DFT results

formula, space group, case, theory, remark, result
La3Te2S, P-3m1, at 2 GPa, r2SCAN, doubtful: two programs disagree under PBEsol, isotropically averaged Drude plasma energy 3.809 eV; Drude plasma frequency for light polarized along c 4.119 eV
CaYZn4, "F-43m, #216", -, PBEsol, -, isotropically averaged Drude plasma energy 4.578 eV; mean ρ0 × λ over crystal directions 14.09 10⁻¹⁶ Ω m²; Poisson's ratio (Voigt–Reuss–Hill average) 0.245; longitudinal sound speed in the polycrystalline material 4.561 km s⁻¹; polycrystalline transverse sound velocity 2.649 km s⁻¹; elastic-constant Debye temperature TD 330.4 K
NbRu4Mo, "P-6m2, #187", using the NbW4Mo cell parameters, r2SCAN, -, isotropically averaged Drude plasma energy 4.102 eV; intraband plasma energy for polarisation parallel to the basal plane 3.572 eV; Drude plasma frequency for light polarized along c 4.996 eV; mean ρ0 × λ over crystal directions 15.44 10⁻¹⁶ Ω m²; ρλ perpendicular to the c-axis 18.64 10⁻¹⁶ Ω m²; (ρλ)_c 11.50 10⁻¹⁶ Ω m²
Zr2V3Al, "R-3m, #166", -, PBEsol, doubtful, isotropically averaged Drude plasma energy 3.928 eV; Drude plasma frequency for light polarized along c 3.846 eV; (ρλ)_c 8.748 10⁻¹⁶ Ω m²
InZrTe, P4/nmm, -, PBEsol, -, isotropically averaged Drude plasma energy 2.485 eV; intraband plasma energy for polarisation parallel to the basal plane 2.979 eV; Drude plasma frequency for light polarized along c 0.880 eV; mean ρ0 × λ over crystal directions 35.33 10⁻¹⁶ Ω m²; ρλ perpendicular to the c-axis 25.63 10⁻¹⁶ Ω m²; (ρλ)_c 145.2 10⁻¹⁶ Ω m²
LaY2NO2, "P-3m1, #164", using the LaSc2NO2 cell parameters, r2SCAN, -, isotropically averaged Drude plasma energy 4.747 eV; intraband plasma energy for polarisation parallel to the basal plane 5.024 eV; Drude plasma frequency for light polarized along c 4.138 eV; mean ρ0 × λ over crystal directions 17.07 10⁻¹⁶ Ω m²; ρλ perpendicular to the c-axis 15.18 10⁻¹⁶ Ω m²; (ρλ)_c 22.75 10⁻¹⁶ Ω m²
MgZrRuCu, "P4mm, #99", -, r2SCAN, -, isotropically averaged Drude plasma energy 4.462 eV; intraband plasma energy for polarisation parallel to the basal plane 4.298 eV; Drude plasma frequency for light polarized along c 4.772 eV; mean ρ0 × λ over crystal directions 12.11 10⁻¹⁶ Ω m²; ρλ perpendicular to the c-axis 12.83 10⁻¹⁶ Ω m²; (ρλ)_c 10.88 10⁻¹⁶ Ω m²
ZrTaGa, "P4/nmm, #129", -, PBEsol, -, isotropically averaged Drude plasma energy 4.569 eV; intraband plasma energy for polarisation parallel to the basal plane 5.060 eV; Drude plasma frequency for light polarized along c 3.381 eV; mean ρ0 × λ over crystal directions 11.09 10⁻¹⁶ Ω m²; ρλ perpendicular to the c-axis 9.231 10⁻¹⁶ Ω m²; (ρλ)_c 18.54 10⁻¹⁶ Ω m²
TiAu5, "P-62m, #189", using the ScAu5 cell parameters, r2SCAN, -, isotropically averaged Drude plasma energy 4.499 eV; intraband plasma energy for polarisation parallel to the basal plane 4.483 eV; Drude plasma frequency for light polarized along c 4.530 eV; mean ρ0 × λ over crystal directions 11.35 10⁻¹⁶ Ω m²; ρλ perpendicular to the c-axis 11.88 10⁻¹⁶ Ω m²; (ρλ)_c 10.41 10⁻¹⁶ Ω m²
HfZrZn2, "P4/mmm, #123", -, PBEsol, doubtful, isotropically averaged Drude plasma energy 2.043 eV; intraband plasma energy for polarisation parallel to the basal plane 2.051 eV; Drude plasma frequency for light polarized along c 2.027 eV; (ρλ)_c 52.43 10⁻¹⁶ Ω m²
Hf2CS, R3m, -, r2SCAN, -, isotropically averaged Drude plasma energy 1.587 eV; intraband plasma energy for polarisation parallel to the basal plane 1.729 eV; Drude plasma frequency for light polarized along c 1.257 eV; mean ρ0 × λ over crystal directions 88.52 10⁻¹⁶ Ω m²; ρλ perpendicular to the c-axis 74.97 10⁻¹⁶ Ω m²; (ρλ)_c 138.6 10⁻¹⁶ Ω m²
Y3AlN, "Pm-3m, #221", -, PBEsol, -, isotropically averaged Drude plasma energy 3.222 eV; mean ρ0 × λ over crystal directions 22.16 10⁻¹⁶ Ω m²; Poisson's ratio (Voigt–Reuss–Hill average) 0.200; longitudinal sound speed in the polycrystalline material 6.268 km s⁻¹; polycrystalline transverse sound velocity 3.838 km s⁻¹; elastic-constant Debye temperature TD 456.5 K